Calculated properties

According to r2SCAN+D3(BJ), monoclinic HfMoTa₂O₈ in P2/m (superlattice with a 2 + 2 repeat) has a mean distance from Hf to its 6 nearest neighbours of 2.084 Å and a mean distance from Mo to its 6 nearest neighbours of 2.119 Å.